Relaxed structures from a DFT study of Er on C's site in SiC (P63mc)

They can include metastable forms and reference structures, such as a clean host or a free molecule. Learned potentials proposed many of the starting structures, and made any amorphous part.

A periodic cell (C47ErSi48, charge -3), relaxed in r2SCAN with forces of up to 0.37 eV/Å left:
96
Lattice="0 0 10.0772 9.2335 5.3309 0 0 10.6619 0" pbc="T T T"
Si 6.15 5.327 0.004
Si 1.527 7.983 0.017
Si 4.609 7.99 0.016
Si 6.138 10.657 0.017
Si 7.686 13.322 0.016
Si 9.189 7.08 1.577
C 1.612 2.707 1.805
C 3.081 5.332 1.875
C 6.168 5.337 1.89
C 1.542 7.973 1.898
C 4.605 7.98 1.897
C 7.625 8.057 1.889
C 0.017 10.568 1.887
C 3.081 10.629 1.876
C 6.137 10.674 1.898
C 9.208 10.68 1.877
C 4.621 13.328 1.875
C 7.676 13.322 1.897
Si 4.617 4.442 2.506
Si 1.519 4.473 2.487
Si 3.068 7.09 2.538
Si 6.144 7.109 2.539
Si 1.545 9.747 2.536
Si 4.613 9.758 2.523
Si 7.676 9.791 2.538
Si 3.097 12.405 2.485
Si 6.135 12.437 2.539
Si 9.219 12.442 2.523
Si 7.689 15.091 2.538
Er 0.584 2.114 3.868
C 1.489 4.502 4.371
C 4.635 4.454 4.379
C 3.064 7.069 4.429
C 6.092 7.1 4.422
C 1.558 9.694 4.418
C 4.608 9.744 4.411
C 7.636 9.829 4.419
C 3.104 12.366 4.369
C 6.115 12.445 4.431
C 9.206 12.445 4.412
C 7.654 15.05 4.421
Si 6.152 5.328 5.023
Si 1.532 7.955 5.04
Si 4.585 7.979 5.038
Si 3.064 10.62 5.022
Si 6.117 10.676 5.039
Si 9.19 10.67 5.023
Si 7.663 13.306 5.039
Si 4.584 2.701 5.071
Si 3.094 5.287 5.071
Si 7.623 7.999 5.099
Si 9.198 15.924 5.099
Si 2.212 3.055 5.412
C 6.136 5.319 6.914
C 1.522 7.981 6.931
C 4.602 7.998 6.928
C 3.073 10.649 6.91
C 6.135 10.654 6.931
C 9.22 10.663 6.91
C 7.69 13.313 6.929
C 3.076 5.376 6.968
C 7.638 8.006 6.989
C 4.655 13.302 6.968
C 9.214 15.938 6.989
C 1.5 2.643 7.064
Si 3.115 3.574 7.546
Si 7.676 6.207 7.546
Si 9.198 8.889 7.549
Si 1.526 11.515 7.549
Si 1.532 6.219 7.571
Si 4.614 6.233 7.572
Si 3.063 8.87 7.557
Si 6.121 8.894 7.578
Si 4.614 11.542 7.57
Si 7.674 11.544 7.557
Si 6.168 14.205 7.572
Si 9.224 14.18 7.578
C 3.095 3.562 9.435
C 7.652 6.194 9.417
C 9.213 8.937 9.414
C 1.574 11.505 9.414
C 1.532 6.212 9.462
C 4.619 6.222 9.463
C 3.069 8.863 9.454
C 6.127 8.893 9.46
C 4.607 11.546 9.462
C 7.672 11.552 9.454
C 6.159 14.215 9.464
C 9.227 14.185 9.46
Si 1.517 2.651 9.998
Si 9.232 5.331 10.04
Si 7.695 7.994 10.042
Si 4.606 2.669 10.075
Si 3.076 5.318 10.075
Si 3.076 10.637 10.074
Si 9.211 10.672 10.074

A periodic cell (C47ErSi48, charge -3, atomic moments summing to 0.8 μB), relaxed in r2SCAN with forces of up to 0.57 eV/Å left:
96
Lattice="0 0 10.0772 9.2335 5.3309 0 0 10.6619 0" pbc="T T T"
Si 1.531 7.983 0.011
Si 4.609 7.992 0.013
Si 6.14 10.66 0.011
Si 7.688 13.321 0.013
Si 9.204 7.09 1.548
C 1.621 2.712 1.789
C 3.09 5.338 1.877
C 6.17 5.338 1.888
C 1.539 7.976 1.895
C 4.604 7.988 1.897
C 7.63 8.047 1.895
C 0.012 10.578 1.893
C 3.076 10.643 1.876
C 6.138 10.671 1.895
C 9.217 10.668 1.876
C 4.631 13.333 1.877
C 7.682 13.318 1.898
Si 4.624 4.446 2.514
Si 1.54 4.466 2.483
Si 3.07 7.097 2.54
Si 6.142 7.112 2.545
Si 1.543 9.746 2.541
Si 4.61 9.763 2.526
Si 7.673 9.79 2.542
Si 3.101 12.427 2.482
Si 6.143 12.436 2.541
Si 9.221 12.437 2.526
Si 7.691 15.089 2.545
Er 0.572 2.098 3.852
C 1.495 4.477 4.366
C 4.637 4.455 4.38
C 3.058 7.07 4.427
C 6.081 7.102 4.425
C 1.553 9.696 4.421
C 4.597 9.752 4.412
C 7.633 9.827 4.422
C 3.088 12.383 4.365
C 6.112 12.439 4.428
C 9.206 12.432 4.413
C 7.651 15.04 4.424
Si 6.153 5.329 5.029
Si 1.528 7.95 5.046
Si 4.575 7.983 5.043
Si 3.058 10.629 5.031
Si 6.11 10.675 5.046
Si 9.196 10.66 5.031
Si 7.662 13.296 5.043
Si 4.584 2.702 5.075
Si 3.093 5.284 5.074
Si 7.606 8.007 5.119
Si 9.193 15.907 5.121
Si 2.205 3.049 5.417
C 6.133 5.317 6.914
C 1.52 7.981 6.933
C 4.597 8 6.931
C 3.066 10.652 6.911
C 6.133 10.652 6.933
C 9.22 10.656 6.911
C 7.69 13.307 6.931
C 3.077 5.376 6.967
C 7.633 8.003 7
C 4.656 13.304 6.967
C 9.209 15.935 7.001
C 1.516 2.651 7.072
Si 7.668 6.203 7.539
Si 9.195 8.889 7.543
Si 1.524 11.513 7.544
Si 3.128 3.581 7.558
Si 1.531 6.215 7.557
Si 4.616 6.228 7.568
Si 3.055 8.877 7.553
Si 6.12 8.891 7.58
Si 4.61 11.544 7.557
Si 7.677 11.533 7.553
Si 6.164 14.209 7.568
Si 9.222 14.18 7.581
C 3.106 3.569 9.446
C 7.648 6.192 9.408
C 9.215 8.934 9.409
C 1.573 11.508 9.411
C 1.532 6.213 9.458
C 4.62 6.223 9.463
C 3.07 8.867 9.453
C 6.126 8.895 9.464
C 4.609 11.546 9.458
C 7.676 11.55 9.453
C 6.161 14.216 9.463
C 9.228 14.183 9.464
Si 1.526 2.657 9.985
Si 9.228 5.339 10.036
Si 7.701 7.987 10.036
Si 4.614 2.667 10.073
Si 3.079 5.327 10.073
Si 6.152 5.328 10.076
Si 3.076 10.643 10.067
Si 9.216 10.668 10.067

A periodic cell (C47ErSi48, charge -2, atomic moments summing to 0.5 μB), relaxed in r2SCAN with forces of up to 0.39 eV/Å left:
96
Lattice="0 0 10.0772 9.2335 5.3309 0 0 10.6619 0" pbc="T T T"
Si 6.149 5.326 0.002
Si 1.528 7.983 0.012
Si 4.608 7.991 0.013
Si 6.139 10.658 0.012
Si 7.686 13.321 0.013
Si 9.19 7.082 1.558
C 1.602 2.701 1.811
C 3.084 5.335 1.878
C 6.165 5.336 1.889
C 1.539 7.975 1.894
C 4.604 7.985 1.896
C 7.628 8.047 1.889
C 0.011 10.577 1.888
C 3.077 10.638 1.878
C 6.137 10.671 1.894
C 9.213 10.672 1.878
C 4.624 13.33 1.878
C 7.68 13.319 1.897
Si 4.62 4.444 2.509
Si 1.531 4.47 2.484
Si 3.07 7.096 2.537
Si 6.143 7.108 2.54
Si 1.543 9.745 2.535
Si 4.612 9.76 2.523
Si 7.673 9.791 2.537
Si 3.1 12.417 2.482
Si 6.141 12.437 2.538
Si 9.22 12.44 2.524
Si 7.687 15.091 2.539
Er 0.572 2.096 3.888
C 1.494 4.478 4.374
C 4.637 4.455 4.38
C 3.062 7.072 4.428
C 6.09 7.099 4.423
C 1.554 9.701 4.417
C 4.603 9.752 4.412
C 7.637 9.827 4.417
C 3.089 12.383 4.373
C 6.115 12.441 4.429
C 9.21 12.437 4.412
C 7.65 15.046 4.423
Si 6.15 5.328 5.027
Si 1.53 7.957 5.04
Si 4.583 7.982 5.04
Si 3.06 10.625 5.028
Si 6.117 10.674 5.04
Si 9.192 10.663 5.028
Si 7.664 13.301 5.041
Si 4.594 2.704 5.072
Si 3.099 5.293 5.071
Si 7.611 8.008 5.103
Si 9.194 15.905 5.107
Si 2.236 3.068 5.419
C 6.137 5.319 6.917
C 1.523 7.984 6.93
C 4.601 8 6.928
C 3.073 10.652 6.911
C 6.137 10.652 6.929
C 9.223 10.662 6.911
C 7.691 13.31 6.928
C 3.077 5.376 6.968
C 7.64 8.004 6.989
C 4.656 13.303 6.969
C 9.212 15.939 6.991
C 1.505 2.644 7.053
Si 7.674 6.207 7.549
Si 9.198 8.889 7.546
Si 1.525 11.515 7.547
Si 3.118 3.576 7.557
Si 1.532 6.22 7.57
Si 4.616 6.235 7.572
Si 3.062 8.871 7.556
Si 6.12 8.892 7.576
Si 4.615 11.542 7.57
Si 7.675 11.541 7.556
Si 6.17 14.206 7.572
Si 9.222 14.18 7.577
C 3.094 3.562 9.441
C 7.649 6.192 9.417
C 9.214 8.934 9.411
C 1.572 11.506 9.412
C 1.532 6.212 9.462
C 4.617 6.221 9.464
C 3.068 8.866 9.454
C 6.125 8.894 9.458
C 4.607 11.546 9.462
C 7.674 11.55 9.454
C 6.159 14.213 9.465
C 9.227 14.183 9.459
Si 1.516 2.651 9.998
Si 9.229 5.328 10.034
Si 7.692 7.993 10.034
Si 4.609 2.667 10.074
Si 3.076 5.322 10.074
Si 3.076 10.64 10.07
Si 9.215 10.669 10.07
